diamond cubic silicon in Fd-3m, cubic, substitutional Te impurity, charge +1, spin 1/2, about Td symmetry, nucleus: Si with 4 Si at 2.36 Å, 4.49 Å from the atom with the most spin, mean of 6 alike / DD-PBE0 on HSE06 geometries (remark: probably depends on the cell's size; sensitive to the k-mesh; the isotropic part lacks core polarization) / isotropic ²⁹Si hyperfine coupling a: -14.2 MHz / axial ²⁹Si hyperfine coupling b (A∥ = a + 2b): 0.09 MHz
monoclinic HfO2 in P21/c, Si on Hf's site next to interstitial N, charge 0, spin 1/2, about C1 symmetry, nucleus: Si with 4 O at 1.68 to 1.85 Å and 1 N at 1.87 Å, part of the defect, 1.87 Å from the atom with the most spin / PBEsol on HSE06 geometries (remark: this charge is never the stable one; the isotropic part lacks core polarization) / isotropic ²⁹Si hyperfine coupling a: 29.1 MHz / axial ²⁹Si hyperfine coupling b (A∥ = a + 2b): 0.56 MHz
beta-silicon nitride, interstitial C atom, charge +1, spin 1/2, about C1 symmetry, nucleus: Si with 3 N at 1.71 to 1.74 Å and 1 C at 1.82 Å, 1.82 Å from the atom with the most spin / r²SCAN on HSE06 geometries (remark: the isotropic part lacks core polarization) / isotropic ²⁹Si hyperfine coupling a: 46.5 MHz / axial ²⁹Si hyperfine coupling b (A∥ = a + 2b): 2.68 MHz
α-quartz SiO2 in P3221, B on Si's site next to Ga on Si's site, charge -1, spin 1/2, about C1 symmetry, nucleus: Si with 4 O at 1.60 to 1.63 Å, 3.17 Å from the atom with the most spin / HSE06 (remark: the isotropic part lacks core polarization) / isotropic ²⁹Si hyperfine coupling a: 2.63 MHz / axial ²⁹Si hyperfine coupling b (A∥ = a + 2b): -0.47 MHz
4H-silicon carbide in P6_3mc, hexagonal, complex of P substituting for C and an interstitial H atom, 4H polytype, charge +1, spin 1/2, on the hexagonal site of C, about Cs symmetry, nucleus: Si with 3 C at 1.85 to 1.86 Å and 1 P at 2.18 Å, 3.88 Å from the atom with the most spin / HSE06 (remark: this charge is never the stable one; the isotropic part lacks core polarization) / isotropic ²⁹Si hyperfine coupling a: -75.4 MHz / axial ²⁹Si hyperfine coupling b (A∥ = a + 2b): -17.3 MHz
hafnon (hafnium silicate), N substituting for O, charge 0, spin 1/2, about Cs symmetry, nucleus: Si with 3 O at 1.62 Å and 1 N at 1.71 Å, 1.71 Å from the atom with the most spin / HSE06 (remark: the isotropic part lacks core polarization) / isotropic ²⁹Si hyperfine coupling a: 34.3 MHz / axial ²⁹Si hyperfine coupling b (A∥ = a + 2b): 1.06 MHz
sinoite (disilicon dinitride oxide), complex of a Si-site vacancy and an interstitial H atom, charge -2, spin 1/2, about C1 symmetry, nucleus: Si with 3 N at 1.63 to 1.77 Å and 1 O at 1.67 Å, 4.58 Å from the atom with the most spin / DD-PBE0 on HSE06 geometries (remark: the isotropic part lacks core polarization) / isotropic ²⁹Si hyperfine coupling a: -6.14 MHz / axial ²⁹Si hyperfine coupling b (A∥ = a + 2b): -0.74 MHz
zinc-blende SiGe in F-43m, cubic, complex of B substituting for Ge and an interstitial H atom, an ordered alloy, charge -1, spin 1/2, about C3v symmetry, nucleus: Si with 1 B at 2.05 Å and 3 Ge at 2.40 to 2.44 Å, 4.05 Å from the atom with the most spin, mean of 3 alike / HSE06 (remark: this charge is never the stable one; probably depends on the cell's size; the isotropic part lacks core polarization) / isotropic ²⁹Si hyperfine coupling a: 8.57 MHz / axial ²⁹Si hyperfine coupling b (A∥ = a + 2b): -0.58 MHz